double perovskite Ba₂ZnWO₆
functional: DFT (r2SCAN)
crystal density: 7.67 g/cc
E_compound − E_competing phases: -17 meV per atom
atomisation energy per atom: 5.76 eV/atom